DFT results

ordered Sn0.25Ge0.75Te0.25Se0.75 [Pm, #6], neutral Ge on the Te site, supercell size: 32 atoms / rVV10 / calculated widest gap near the Fermi level: 0.284 eV / calculated gap between filled and empty levels: 0.060 eV
zircon-type ScAsO4 [I41/amd] / LDA (remark: doubtful: it includes the strain energy of another functional's geometry) / energy of formation: -2.53 eV/atom
α-B [R-3m, #166], (0001)-oriented surface, 4.2 Å thick layer / LDA / work function: 5.32 eV; vs experiment: B (phase not stated): work function = 4.5 eV (photoelectric)
GeSiO4 [I41md], neutral Ge vacancy, 48-atom cell / PBEsol (remark: doubtful: the moment doesn't fit the electron count, so bands are partly filled on this k-mesh) / calculated widest gap near the Fermi level: 2.956 eV / calculated gap between filled and empty levels: 0.000 eV